α-cristobalite SiO2(101) with 4.9 single silanols per nm², surface O atom (bonded to Si, and to V of the adsorbate; 0.3 Å below the adsorbate-free surface's top heavy atom) beside the adsorbed product of the step O-VO(OiPr)2* → O-VHO(OiPr)* + Me2C=O (earlier: VO(OiPr)3 binds at O-H and loses OiPr as iPrOH), coverage 0.61 per nm² / r2SCAN ΔSCF on r2SCAN+rVV10 geometries (remark: its lab check passed, but had no case like this; the product may have lower forms) / BE(O 1s) relative to E_vac of the surface prior to adsorption (single-line experimental calibration): 537.30 eV / O 1s BE shift from the substrate signal: -0.67 eV / ΔBE_initial(O 1s) vs. substrate peak: 0.14 eV / final-state term of ΔE_B(O 1s) relative to the substrate peak: -0.81 eV